* Am5V2O12 (C2/m): r2SCAN+U magnetic moment 1.53 μB per atom
* tetragonal BaSr4Co2N4 (No. 130): DFT (r2SCAN) magnetic moment 0.00 μB per atom